First-principles data

According to r2SCAN+rVV10, SiMe3Cl adsorbed on diamond(111), with one H on each top C atom (molecular adsorbate, areal density 1.14 nm⁻²) has a shortest nonbonded Cl···H distance between adsorbate Cl and surface H of 2.98 Å.
According to r2SCAN+rVV10, Si₂Cl₆ on GaN(0001) with 75% of top Ga sites capped by NH₂ and 25% by NH₃ (molecular adsorbate, areal density 0.95 nm⁻²) (remark: the slab has an unscreened polarization field; at best metastable, as a reacted form is lower in r2SCAN+rVV10) has a shortest nonbonded Cl···H distance between adsorbate Cl and surface H of 2.89 Å, a largest Si-Si bond length change upon adsorption of 0.030 Å and a maximum change in Si–Cl bond length upon adsorption of 0.006 Å.